Computed values

Li2SrMg2Pt [P-3m1]; r²SCAN; atomic volume 24.0 Å^3/atom
Mg2 Sb2 Sr1 [P3̄m1, #164]; r²SCAN+rVV10; low-frequency dielectric constant 13.6
Br1 O2 Ta1 [Cmcm, #63]; r²SCAN+rVV10; low-frequency dielectric constant 46.7
H2 Rh3 Sc1 [R3m, #160]; anisotropic Eliashberg theory in PBEsol; critical temperature within the anisotropic Migdal–Eliashberg formalism 0.0 K